Calculated properties

Within rev-vdW-DF2//r2SCAN+rVV10, a neutral Bi atom on Si's site in clean Si(001)-2×1, with its top layer of As (2.36 nm² cell) (remark: r2SCAN+rVV10 missed its lab check) is found to have a segregation energy to the 2nd atomic layer from the 9th (negative = energetically favored) of -0.78 eV, a ΔE(9→3) between dimer rows, negative when favorable of -0.31 eV, a fourth-layer segregation energy between the dimer rows, referenced to the ninth layer, negative if favourable of -0.24 eV, an E(layer 4, under a dimer row) − E(layer 9) of 0.25 eV and a segregation energy from the ninth to the sixth atomic layer, negative if favourable of -0.01 eV.